## potassium platinum arsenide (K2PtAs2) [No. 63]
r2SCAN results
total magnetic moment per atom: 0.00 μB/atom

## CrTeI [No. 109]
r²SCAN+rVV10 results
total magnetic moment per atom: 1.00 μB/atom

## KIBrCl [No. 12]
r²SCAN+rVV10 results
total magnetic moment per atom: 0.00 μB/atom

## LiBF3(BF4) [P3]
r2SCAN results
total magnetic moment per atom: 0.00 μB/atom

## alpha-Ti3AlC2
r2SCAN results
total magnetic moment per atom: 0.00 μB/atom

## sodium copper sulfide (NaCu2S2) [No. 164]
r²SCAN+rVV10 results
total magnetic moment per atom: 0.00 μB/atom

## Zr2TiTe2 [I4/mmm]
r²SCAN+D4 results
total magnetic moment per atom: 0.00 μB/atom

## thorium manganese germanide (ThMn2Ge2) [No. 139]
r2SCAN results
total magnetic moment per atom: 0.00 μB/atom

## KAl(CN2)2 [No. 142]
r2SCAN results
total magnetic moment per atom: 0.00 μB/atom

## thenardite-type Ag2SO4
r2SCAN results
total magnetic moment per atom: 0.00 μB/atom

## β-NaFeO2-type ZnGeN2
r²SCAN+rVV10 results
total magnetic moment per atom: 0.00 μB/atom

## sodium mercury fluoride (Na2HgF4) [No. 62]
r2SCAN results
total magnetic moment per atom: 0.00 μB/atom

## Ba3MoO3N2 [I4cm]
r²SCAN+rVV10 results
total magnetic moment per atom: 0.00 μB/atom

## lithium aluminum bromide (LiAlBr4) [No. 11]
r2SCAN results
total magnetic moment per atom: 0.00 μB/atom

## Na4GeO4 [No. 2]
r2SCAN results
total magnetic moment per atom: 0.00 μB/atom

## ordered Mg0.5Cd0.5SiSe3 [No. 5]
r2SCAN results
total magnetic moment per atom: 0.00 μB/atom

## α-PrB3O6
r2SCAN results
remark: 4f moments left out
total magnetic moment per atom: 0.00 μB/atom

## ordered PbZr0.5Ti0.5O3 [No. 146]
r²SCAN+rVV10 results
total magnetic moment per atom: 0.00 μB/atom

## Y-Sn compound YSn [No. 62]
r2SCAN results
total magnetic moment per atom: 0.00 μB/atom

## Ba3(CN2)Cl4 [No. 166]
r²SCAN+rVV10 results
total magnetic moment per atom: 0.00 μB/atom

## PbGe4S5 [No. 38]
vdW-DF3-opt2 results
total magnetic moment per atom: 0.00 μB/atom

## Ta2PSe2 [No. 164]
optB86b-vdW results
total magnetic moment per atom: 0.00 μB/atom

## Cs2ZrI6 [Fm-3m]
r2SCAN results
total magnetic moment per atom: 0.00 μB/atom

## Sc3IF8 [No. 38]
r2SCAN results
total magnetic moment per atom: 0.00 μB/atom